At the r2SCAN level, ScHf2ZrP4 [P2/m] shows a Sc 3d partial density of states at the Fermi level per eV per Sc atom of 0.42, a Hf 5d partial density of states at the Fermi level per eV per Hf atom of 0.59, a Zr 4d partial density of states at the Fermi level per eV per Zr atom of 0.76 and a P 3p partial density of states at the Fermi level per eV per P atom of 0.11.
According to r2SCAN+U, Ca8ZnCo3Si8O28 [P-4] has an effective valence band density of states (300 K) of 8.2e+20 cm⁻³, a separation of the two highest valence bands in the VBM spin channel of 0.00 eV and an absolute energy difference between the majority- and minority-spin VBMs of 0.04 eV.
At the HSE06 level, CuIn<sub>2</sub>PS<sub>2</sub> [I-4m2] shows a calculated VBM–CBM gap of 0.98 eV.
At the r2SCAN+U level, MgCoO3 [P-1] shows an electron band mass of 8.20 m0.